When Te substituting for O (TeO) in monoclinic HfO2 (at the O site with 4 Hf neighbors (average distance 2.20 Å), spin moment 0 μB in the +4 charge state and 1 μB in the +3 charge state) is calculated with HISS (remark: it has rearranged away from the named sites; one charge is never the lowest (negative U); an unsure charge correction; such values missed their lab check), the lattice relaxation energy in charge state +4, starting from the relaxed structure of charge state +3 is 1.72 eV, the electron–phonon coupling strength (Huang–Rhys factor) in charge state +4, from the geometry of charge state +3 is 48, the effective phonon energy at charge +4, +4/+3 configuration coordinate is 32 meV, the lattice relaxation energy in charge state +3, starting from the relaxed structure of charge state +4 is 1.55 eV, the electron–phonon coupling strength (Huang–Rhys factor) in charge state +3, from the geometry of charge state +4 is 52 and the effective phonon energy at charge +3, +4/+3 configuration coordinate is 26 meV.
When Hf substituting for Si next to an O vacancy (HfSi–VO) in quartz (SiO2) (space group P3_221) (M_tot = 0 μ_B at q = +2, M_tot = 1 μ_B at q = +1, metastable state at q = +1) is calculated with DFT-HSE06 (remark: it has rearranged away from the named sites; one charge is never the lowest (negative U); an unsure charge correction; such values missed their lab check), the lattice relaxation energy in charge state +2, starting from the relaxed structure of charge state +1 is 1.38 eV and the lattice relaxation energy in charge state +1, starting from the relaxed structure of charge state +2 is 2.16 eV.
We ran DD-r²SCAN on a substitutional S atom next to an interstitial Cl atom (S_Si–Cl_i) in diamond cubic Si (space group Fd-3m) (total magnetization (μB): 0 for q = +1, 1 for q = 0) (remark: it has rearranged away from the named sites; from an extrapolated curve; such values missed their lab check) and found that its lattice relaxation energy in charge state 0, starting from the relaxed structure of charge state +1 is 0.28 eV.
We ran DD-r²SCAN on Hg on Si's site in beta-Si3N4 (space group P63/m) (net spin 1 μB at charge -3 and 0 μB at charge -4) (remark: it has rearranged away from the named sites; one charge is never the lowest (negative U); an unsure charge correction; such values missed their lab check) and found that its lattice relaxation energy in charge state -3, starting from the relaxed structure of charge state -4 is 1.01 eV, its electron–phonon coupling strength (Huang–Rhys factor) in charge state -3, from the geometry of charge state -4 is 44, its effective phonon energy at charge -3, -3/-4 configuration coordinate is 19 meV, its lattice relaxation energy in charge state -4, starting from the relaxed structure of charge state -3 is 1.04 eV, its electron–phonon coupling strength (Huang–Rhys factor) in charge state -4, from the geometry of charge state -3 is 45 and its effective phonon energy at charge -4, -3/-4 configuration coordinate is 19 meV.